[Boltzmann transport with scattering in proportion to the density of states (r²SCAN's bands fitted to HSE06's, with spin-orbit coupling)] rhombohedral Bi2S3 (#166), temperature: 300, bands: hse06, doping: 19: Seebeck coefficient at 300 K and an electron concentration of 10¹⁹ cm⁻³ (scattering rate proportional to the DOS) = -113 μV K⁻¹, p-type Seebeck coefficient S (10¹⁹ cm⁻³, 300 K, DOS-proportional scattering) = 203 μV K⁻¹
[Boltzmann transport with scattering in proportion to the density of states (r²SCAN's bands fitted to HSE06's, with spin-orbit coupling)] trigonal Cs3Nb2Cl15 (#150), temperature: 300, bands: hse06, doping: 19: Seebeck coefficient at 300 K and an electron concentration of 10¹⁹ cm⁻³ (scattering rate proportional to the DOS) = -576 μV K⁻¹, p-type Seebeck coefficient S (10¹⁹ cm⁻³, 300 K, DOS-proportional scattering) = 407 μV K⁻¹
[Boltzmann transport with scattering in proportion to the density of states (r²SCAN's bands fitted to HSE06's, with spin-orbit coupling)] tetragonal BaAgTeCl (#129), temperature: 300, bands: hse06, doping: 19: Seebeck coefficient at 300 K and an electron concentration of 10¹⁹ cm⁻³ (scattering rate proportional to the DOS) = -144 μV K⁻¹, p-type Seebeck coefficient S (10¹⁹ cm⁻³, 300 K, DOS-proportional scattering) = 208 μV K⁻¹
[Boltzmann transport with scattering in proportion to the density of states (r²SCAN's bands fitted to HSE06's, with spin-orbit coupling)] Au3TaTe4 (P-43m), temperature: 300, bands: hse06, doping: 19: Seebeck coefficient at 300 K and an electron concentration of 10¹⁹ cm⁻³ (scattering rate proportional to the DOS) = -514 μV K⁻¹, p-type Seebeck coefficient S (10¹⁹ cm⁻³, 300 K, DOS-proportional scattering) = 171 μV K⁻¹